First-principles data

Within DFT (r2SCAN), silver(I) nitrate [R-3c] (+4.5% shear, axes [0001] and [11-20]) is found to have an E_strain of 0.932 meV atom⁻¹ and a shear stress τ of 0.507 GPa. Within r²SCAN+SOC, In3Ga2N4As [R3m] is found to have a volume of 16 Å3/atom. Within DFT-LDA, tristrontium diarsenide [P-3m1] is found to have a bulk modulus B0 of 41 GPa. Within PET-OMat-S (machine-learned potential), WTiC2 [P31m] is found to have a formation energy of 0.0 eV per atom. SnSi3 [P-6m2] (+1% uniaxial strain along [0001]) was studied in PET-OMat-S (machine-learned potential), where its volume equals 24 Å3/atom. Within DFT (r2SCAN), ordered Ga0.4Al0.6P [I-4m2] (at p = 3 GPa) is found to have a lowest optical phonon frequency at Γ (imaginary shown as negative) of 82.92 1/cm. AgCu2PS4 [Pmn2_1] (uniaxially strained by +0.8% along [010]) was studied in DFT (PBEsol) (remark: doubtful), where its direction-averaged optical dielectric constant equals 9.385 and its polarization-averaged long-wavelength refractive index equals 3.063. PrFe2SiGe [Cmcm] was studied in PET-OMat-S (machine-learned potential), where its volume equals 17 Å3/atom. B2 PtAl [Pm-3m] was studied in DFT (PBEsol), where its DOS near EF (about ±0.2 eV) equals 0.335 states/eV per atom and its average Fermi velocity equals 9.434 10⁵ m/s. Within DFT (PBEsol), Zn3Ag [Cmmm] is found to have a volume of 15 Å3/atom. Within BEEF-vdW, NiAl2S4 [C2/m] is found to have a volume of 20 Å3/atom. Within DFT (PBEsol), HfAg [P4/nmm] is found to have a single-crystal elastic constant C13 of 111.5 GPa, a single-crystal elastic constant C33 of 172.5 GPa, a single-crystal elastic constant C44 of 85.33 GPa, a Poisson's ratio from the Hill-averaged bulk and shear moduli of 0.308, a polycrystalline P-wave velocity of 4.085 km s⁻¹ and a polycrystalline shear wave velocity of 2.152 km s⁻¹. Within DFT (r2SCAN), MgMnNi4Au2N2 [I4/mmm] ((100) biaxial strain, ε = -1%) (remark: not the ground state) is found to have a DOS near EF (about ±0.2 eV) of 0.455 states/eV per atom, a DOS spin polarization near EF of -3.58 %, a maximum site-projected spin moment of 3.194 Bohr magnetons, an E_strain of 2.059 meV atom⁻¹ and a mean in-plane normal stress in the tension-positive convention of -2.912 GPa. TiRh [Cmcm] (cell parameters taken from VRh) was studied in DFT (r2SCAN), where its bulk resistivity at room temperature equals 24 μΩ cm. Within MS0, NaLiSn2Cl6 [R3] is found to have a computed VBM–CBM gap of 3.7 eV. Within hybrid DFT (HSE06), ordered AgGa0.5Al0.5O2 [I-4] is found to have a volume of 13 Å3/atom. ordered CdS0.25Se0.5Te0.25 [P3m1] was studied in DFT (PBEsol) (remark: doubtful), where its lattice thermal conductivity κL along c at 300 K equals 3.555 W/m·K. Within r²SCAN0+SOC, NaGaS2 [I-42d] is found to have a computed smallest valence-to-conduction band gap at the same k-point of 4.818 eV. CrAlCl6 [R-3] was studied in hybrid DFT (HSE06), where its formation energy equals -1.4 eV per atom. Within PET-OMAD-S+D3(BJ) (machine-learned potential), LuCoH6 [R-3m] ((0001) biaxial strain, ε = +0.75%) is found to have an E_strain of 0.917 meV atom⁻¹ and a mean in-plane normal stress in the tension-positive convention of 2.657 GPa. AgAlO2 [P63/mmc] was studied in DFT (PBEsol), where its formation energy equals -2.0 eV per atom. Within DD-r²SCANH, strontium aluminosilicate [P-3] (cell parameters taken from BaAl2Si2O8) is found to have a computed smallest valence-to-conduction band gap at the same k-point of 8.887 eV. Within AM05, ordered Na0.5Cs0.5LaTe2 [P2/m] is found to have a lowest optical phonon frequency at Γ (imaginary shown as negative) of 20.49 1/cm. Within DFT (r2SCAN), ordered Cd0.25Hg0.75Te [R3m] (at p = 0.5 GPa) is found to have a ΔV/V of -1.199 %. Ti2MoCu [Fm-3m] was studied in PET-OMat-S (machine-learned potential), where its volume equals 15 Å3/atom. Within SCAN+rVV10, ScGe2 [Cmcm] is found to have a DOS near EF (about ±0.2 eV) of 0.386 states/eV per atom. ordered Sr0.5Ca1.5SnO4 [Pm] was studied in hybrid DFT (HSE06), where its a equals 5.818 Å, its unit-cell parameter b equals 3.283 Å, its c equals 9.858 Å, its mass density equals 5.055 g cm⁻³, its mean nearest-neighbour distance equals 2.159 Å and its β (conventional cell) equals 90.18 °. copper aluminum telluride [R-3m] was studied in MACE-MPA-0 (machine-learned potential), where its volume equals 23 Å3/atom. Within PBEsol+SOC, CoNi2In3 [P4/mmm] is found to have a DOS near EF (about ±0.2 eV) of 0.599 states/eV per atom, a maximum site-projected spin moment of 0.662 Bohr magnetons and a maximum on-site orbital magnetic moment (absolute value) of 0.050 Bohr magnetons. Within r²SCAN+D3(BJ), ordered Cs0.5Rb0.5NaCdO2 [Cm] is found to have a direction-averaged optical dielectric constant of 3.639 and a polarization-averaged long-wavelength refractive index of 1.908. Within rVV10, scandium sesquiselenide [Pnma] is found to have a GH of 35.07 GPa, a Young's modulus (Voigt–Reuss–Hill average) of 90.55 GPa, a Poisson's ratio from the Hill-averaged bulk and shear moduli of 0.291, a polycrystalline P-wave velocity of 4.885 km s⁻¹ and a polycrystalline shear wave velocity of 2.652 km s⁻¹. Mg4Hg2Se4TeS [Cm] was studied in PET-MAD-S 1.6 (machine-learned potential), where its lowest optical phonon frequency at Γ (imaginary shown as negative) equals 25.70 1/cm.